{"compound": "Sc6AlGaN8", "space_group": "C2", "method": "PBEsol", "volume [Å³/atom]": 10.7}
{"compound": "Lu4Pd5In intermetallic", "space_group": "P4/mmm", "method": "r2SCAN+SOC", "volume [Å³/atom]": 19.4}
{"compound": "RaAgSF", "space_group": "P4/nmm", "system": "uniaxially strained by -1.5% along [001]", "method": "PBEsol", "volume [Å³/atom]": 21.3}
{"compound": "Cd3Zn2Se3Te2", "space_group": "Cm", "system": "-0.75% uniaxial strain along [100]", "method": "PBEsol", "volume [Å³/atom]": 27.7}
{"compound": "Ir3Pd5 intermetallic", "space_group": "Cmmm", "method": "PBEsol", "volume [Å³/atom]": 14.3}
{"compound": "TaNiGa intermetallic", "space_group": "Cmcm", "system": "biaxial ε_∥ = -2%, (010) plane", "method": "PBEsol", "volume [Å³/atom]": 13.8}
{"compound": "Ti2PtS4Se2", "space_group": "Cm", "method": "rev-vdW-DF2", "volume [Å³/atom]": 19.9}
{"compound": "Ir2PtAl3 intermetallic", "space_group": "P4/mmm", "method": "TPSS", "volume [Å³/atom]": 14.0}
{"compound": "BaPbBr", "space_group": "R-3m", "method": "vdW-DF-cx", "volume [Å³/atom]": 37.1}
{"compound": "HfPd8 intermetallic", "space_group": "I4/mmm", "method": "r2SCAN", "volume [Å³/atom]": 15.3}
{"compound": "Hg3STe2", "space_group": "P1", "method": "r2SCAN", "volume [Å³/atom]": 30.9}
{"compound": "HfCuSi (hafnium copper silicide)", "space_group": "P6_3/mmc", "method": "HSE06", "volume [Å³/atom]": 15.4}
{"compound": "Rb3N (rubidium nitride)", "space_group": "Pm-3m", "method": "TM", "volume [Å³/atom]": 50.6}
{"compound": "Ti2Mn2Ir2GaAl", "space_group": "P-4m2", "method": "PBEsol", "volume [Å³/atom]": 13.3}
{"compound": "InPbSb", "space_group": "Cm", "method": "PET-MAD-S 1.6 (machine-learned potential)", "volume [Å³/atom]": 29.9}
{"compound": "Sc2OS2", "space_group": "P4/nmm", "system": "biaxial ε_∥ = +3.6%, (001) plane", "method": "SevenNet-0 (machine-learned potential)", "volume [Å³/atom]": 18.2}